r2SCAN predicts that normal spinel Fe₂O₄Zn (temperature: 300) has a share of the heat-carrying phonons' scattering that is by four-phonon collisions at 300 K by the Boltzmann equation in r2SCAN of 8.0 % and a free path beyond which half of the heat is carried at 300 K by the Boltzmann equation in r2SCAN of 142.1 nm.